Within DFT-PBEsol, a stepped Rh(100) surface with a single Ir adatom at a close-packed step is found to have an energy at the lower step edge relative to the terrace of -0.534 eV.

Within RPBE, an isolated Cu adatom at an W-alloyed A-type step edge on Cu(111) (W in alternate edge sites) (remark: the slab's magnetism may be an artefact; the added element's arrangement is assumed) is found to have an energy at the lower step edge relative to the terrace of -0.842 eV.

an isolated Ir adatom at an Mg-alloyed A-type step edge on Ir(111) (Mg in alternate edge sites) was studied in RPBE (remark: the adatom is metastable, as it's lower once it enters or rearranges the surface; the added element's arrangement is assumed), where its energy at the lower step edge relative to the terrace equals -1.207 eV.